We ran mBEEF on HfTi2VN4 (P3m1) and found that its mean density of states in a window of roughly ±0.2 eV centred on E_F is 0.485 states/eV per atom.
When YCu4Zn2 (I4/mmm) (+2.25% biaxial strain in the (001) plane) is calculated with r2SCAN, the mean density of states in a window of roughly ±0.2 eV centred on E_F is 0.448 states/eV per atom and the mean in-plane stress σ_∥ (positive = tensile) is 4.800 GPa.
We ran optB86b-vdW on MgCuAl (P-62m) and found that its mean density of states in a window of roughly ±0.2 eV centred on E_F is 0.367 states/eV per atom.
When NiAs-type SnCu (P63/mmc) (+2% biaxial strain in the (0001) plane, other dimensions held) is calculated with r2SCAN+SOC, the mean density of states in a window of roughly ±0.2 eV centred on E_F is 0.328 states/eV per atom, the avg. Fermi velocity v_F is 11.80 10⁵ m/s, the total energy per atom referenced to zero strain is 9.398 meV atom⁻¹ and the mean in-plane stress σ_∥ (positive = tensile) is 3.801 GPa.